First-principles data

IrPtSr₂O₅ (P4/mmm) | DFT (r2SCAN) (remark: the magnetic order is undecided) | net magnetization: 0.0 μB/atom
antiperovskite SnCa₃O | DFT-PBE | net magnetization: 0.0 μB/atom
Cr₂SrO₄ (P2/c) | r²SCAN+U | net magnetization: 0.0 μB/atom
LuTlTeSe (R3m) | r²SCAN+rVV10 | net magnetization: 0.0 μB/atom
MnCl₂ (I-42d) | PBE+U | net magnetization: 0.0 μB/atom
La₄O₄Se₃ (Amm2) | r²SCAN+rVV10 | net magnetization: 0.0 μB/atom
Tl₂S (P-3) | r²SCAN+rVV10 | net magnetization: 0.0 μB/atom
MnNa₂SiO₄ (Pc) | DFT-PBE | net magnetization: 0.0 μB/atom
Au₅Pd₂Rb₃ (Cmmm) | DFT (r2SCAN) | net magnetization: 0.0 μB/atom
AlBe₂Cl₃F₄ (Fmmm) | DFT (r2SCAN) | net magnetization: 0.0 μB/atom
TaB (Pnma) | DFT-PBE | net magnetization: 0.0 μB/atom
Sn₂Cu₂Th (P2₁/m) | DFT (r2SCAN) | net magnetization: 0.0 μB/atom
TlAuNa₂ (Pnma) | DFT (r2SCAN) | net magnetization: 0.0 μB/atom
Sn₃Au₅Gd₄ (P-43m) | DFT (r2SCAN) | net magnetization: 2.4 μB/atom
ScO₂H₂Br (Pnma) | r²SCAN+rVV10 | net magnetization: 0.0 μB/atom
BaMgC₂O₆ (R-3m) | r²SCAN+rVV10 | net magnetization: 0.0 μB/atom